Computed values

r2SCAN+U predicts that Mn₃O(SeO₃)₃ [C2/m, No. 12] has a volume per atom of 14.0 Å³/atom.